Simulation summary

the Mg<sub>5</sub>Ag<sub>9</sub> (31-2) surface in Cm, monoclinic was studied in r2SCAN, where its surface energy equals 0.91 J m⁻². the SiPCl (11-20) surface in R3m, rhombohedral was studied in r²SCAN+rVV10, where its surface energy equals 0.79 J m⁻². The (101) surface of CuBeGaSeS2 in Cc was studied in r²SCAN+rVV10, where its surface energy equals 0.66 J m⁻². Within r2SCAN, the (0001) surface of Mo2Au2CO2 in P-3m1 is found to have a surface energy of 0.04 J m⁻². Within r2SCAN, the PaV<sub>2</sub>Si<sub>2</sub>C (102) surface in P4/mmm, tetragonal is found to have a surface energy of 2.23 J m⁻². the Pt<sub>4</sub>ZnGa<sub>4</sub>Si<sub>3</sub> (110) surface in P-43m, cubic was studied in r2SCAN, where its surface energy equals 1.18 J m⁻². the Ba<sub>4</sub>Ag<sub>3</sub>Si<sub>20</sub> (10-14) surface in R3c, rhombohedral was studied in r2SCAN, where its surface energy equals 0.91 J m⁻². Within r2SCAN, the Li<sub>12</sub>Mg<sub>5</sub>Zn<sub>4</sub>S<sub>15</sub> (101) surface in Imm2, orthorhombic is found to have a surface energy of 0.61 J m⁻². The (11-26) surface of NiAl6TiO12 in R3 was studied in r2SCAN (remark: may be polar), where its surface energy equals 2.02 J m⁻². the half-Heusler ZrRuTe (100) surface was studied in r2SCAN, where its surface energy equals 1.63 J m⁻². the Ni<sub>5</sub>B<sub>3</sub> (103) surface in I4/mcm, tetragonal (spin-unpolarized) was studied in r2SCAN, where its surface energy equals 2.29 J m⁻². the KSc<sub>3</sub>O<sub>5</sub> (100) surface in C2/m, monoclinic was studied in r²SCAN+rVV10, where its surface energy equals 0.89 J m⁻². the BaPtSi (201) surface in P2<sub>1</sub>3, cubic was studied in r2SCAN, where its surface energy equals 1.00 J m⁻². The (0001) surface of CsRb2Bi2Nb3O12 in R-3m was studied in r2SCAN, where its surface energy equals 0.08 J m⁻². Within r2SCAN, the calcium strontium orthosilicate (10-1) surface in P2<sub>1</sub>/c, monoclinic is found to have a surface energy of 0.98 J m⁻². The (110) surface of Pt3Cu2Ga2 in Ibam was studied in r2SCAN, where its surface energy equals 1.26 J m⁻².